| Compound | Space group | Functional | Result |
|---|---|---|---|
| Fr$_2$SCl$_6$ | Fm$\bar{3}$m, #225 | r2SCAN+rVV10 | calculated E$_g$ 2.45 eV |
| Y$_4$Ge$_2$SeS | P2/m, #10 | r2SCAN | intensity reflection coefficient at 450 nm 33 %; intensity reflection coefficient at 550 nm 33 %; intensity reflection coefficient at 633 nm 37 %; intensity reflection coefficient at 650 nm 38 % |